NiCu₃ (space group #59) by BEEF-vdW -> electronic density of states near the Fermi level (within about 0.2 eV) 0.416 states/eV per atom